First-principles data

| formula | case | method | remark | lattice thermal conductivity at 200 K [W/(m K)] | lattice thermal conductivity at 400 K [W/(m K)] | lattice thermal conductivity at 600 K [W/(m K)] |
|---|---|---|---|---|---|---|
| 4H-SiC | Fe interstitial defect, 4H polytype, +2 charge state, defect concentration 1×10²⁰ cm⁻³, free-carrier scattering neglected, directionally averaged | HSE06 (partly with r2SCAN force constants) + T-matrix and Boltzmann transport | the same calculation in r2SCAN missed its lab check on dopants that give free carriers; the defect's scattering is probably a little low | 390 | 170 | 114 |